InGa3Al3As7 (space group R3m), -2.25% biaxial strain in the (0001) plane
functional: PBEsol
hole conductivity effective mass (directional harmonic mean): 0.183 m_0
elastic strain energy: 11.60 meV per atom
mean biaxial stress (tension positive): -3.631 GPa

rhombohedral ZrTiPd2Si2 (space group R3m, No. 160), +2.4% (11-20) biaxial strain, out-of-plane dimension fixed
functional: PBEsol
hole conductivity effective mass (directional harmonic mean): 0.744 m_0
median optical transition energy E_med: 2.467 eV
elastic strain energy: 20.57 meV per atom
mean biaxial stress (tension positive): 7.599 GPa

trigonal WMoAs2Br2 (space group P3m1, No. 156), under biaxial strain of +2% in the (0001) plane
functional: TASK
hole conductivity effective mass (directional harmonic mean): 4.133 m_0

triclinic C22H32Te4 (space group P-1, No. 2)
functional: r²SCAN+D3(BJ)
hole conductivity effective mass (directional harmonic mean): 1.119 m_0
G_Hill: 4.34 GPa
Hill-averaged Young's modulus: 11.40 GPa
Voigt-Reuss-Hill Poisson ratio ν_VRH: 0.313